Calculated properties

Crystal, System, Functional, Remark, "Log10 of the net rate per site in s⁻¹, ignoring competing reactions (150 °C)", "Log10 of the net rate per site in s⁻¹, ignoring competing reactions (250 °C)", "Log10 of the net rate per site in s⁻¹, ignoring competing reactions (350 °C)"
amorphous HfO2 with 6.7 OH/nm², "reaction O-H* + Hf(MeCp)2Me2 → O-Hf(MeCp)Me2* + MeCpH (Hf(MeCp)2Me2 = dimethylbis(methylcyclopentadienyl)hafnium) at a full inhibitor layer of acetylacetone (enol) (bound by Hacac + OH* → C5H7O2* + H2O; 3.3 per nm²), less one molecule per cell,, 1.19 nm² slab cell, gas phase at 10 Pa", transition-state theory on ωB97M-V//r2SCAN+rVV10, "not checked against measurements; from a constrained structure, not a true saddle; one patch of a glass that a learned potential made; the final products' energy is unknown; with estimated vibrations", -42.3, -34.7, -29.6